Computed values

When Mo4GaS8 (F-43m) is calculated with AM05, the net spin moment is 0.00 Bohr magnetons per atom.
When a neutral As vacancy (next to 3 Al and 1 Ga) in CuPt-ordered GaAlAs2 (R3m) (64-atom cell) is calculated with PBE (remark: doubtful), the net spin magnetic moment per cell is 0.500 μB and the maximum local spin moment is 0.051 μB.
We ran PBE on the point defect Si_{Ge}^{0} (6-fold site) in IrNi3Ge2Si2 (I4mm) (calculated in a cell of 32 atoms) and found that its mean radial shift ⟨Δr⟩ of the defect's first neighbours (negative if inward) is -0.074 Å and its displacement d_max of the most displaced host atom is 0.094 Å.
We ran PBE on Hf2ZrTiO8 (P1) and found that its calculated energy gap is 2.96 eV.
We ran LDA on A15 Mo3Ge and found that its a is 4.875 Å. In the lab, it shows a = 4.933 Å (A15).
We ran PBE on silver indium telluride chalcopyrite(110) surface (9.0-Å-thick slab) and found that its E_vac − E_CBM is 3.92 eV.
When the point defect V_{Hf}^{0} (next to 2 C and 4 N) in ZrHf3C2N2 (I4/mmm) (calculated in a cell of 32 atoms) is calculated with PBEsol, the DOS within ~0.4 eV of EF is 0.185 states/eV per atom.
When HgZnSTe(11-20) surface (P3m1) (8.6-Å-thick slab) is calculated with PBEsol+D3, the calculated energy gap is 1.21 eV.
We ran GW (G₀W₀@PBE) on ilmenite-type lithium niobate and found that its calculated energy gap is 5.75 eV. In experiments on LiNbO3 (R3c), the band gap is 4.0 eV (approximate value).
When a 2D sheet of Ge4SeS3 is calculated with PBEsol, the VBM depth below vacuum is 4.47 eV.
When the point defect W_{Hf}^{0} in hafnium tungsten oxide HfWO5 (Pmma) (28-atom supercell, referenced to the pure elements) is calculated with PBEsol (remark: doubtful), the ΔEf is 4.09 eV.
We ran PBEsol on intermetallic SrCa4La3 (Im-3m) and found that its bulk modulus B0 is 23 GPa.